First-principles data

ωB97M-V//r2SCAN+rVV10 gives N2H4 on clean Si(100)-p(2×2) with buckled dimers (coverage 0.85 per nm², reacted: split into 2 × NH2 (on Si), 1 N-N bond opened) (remark: the same calculation in r2SCAN+rVV10 missed its lab check; other products may be lower) a reactive adsorption energy relative to the gas-phase molecule (negative = exothermic) of -4.73 eV.